{"compound": "Ge2Al2S5", "space_group": "P-3m1, no. 164", "method": "rev-vdW-DF2", "remark": "doubtful", "electronic DOS in a window of about ±0.2 eV centered on the Fermi energy [states/eV per atom]": 0.033}